| Formula | Space group | System | Theory | S off-site displacement [Å] |
|---|---|---|---|---|
| aluminum | Fm-3m | N-S pair, with N interstitial and S substituting off-center for Al,, 108-atom host supercell, solutes separated by 3.15 Å, no host atom adjacent to both, 4 aluminum atoms around N and 3 around S | r²SCAN | 0.76 |
| copper | Fm-3m | N_i–S_Cu defect pair, supercell of 108 sites, d_pair = 3.36 Å, no host neighbors in common, CN(N–Cu) = 6 | r²SCAN | 0.32 |